crystal; space group; system; method; cell volume per atom [Å³/atom]
MnS2; Pa-3; spins alternating (001) planes; PBEsol; 13
PtNiGeSi; Pm; +3% biaxial strain in the (100) plane; PBE; 15
Al2RuNi; P4/mmm; -; PBEsol; 13
Ru3MoTa2Si3; Amm2; -; r²SCAN; 14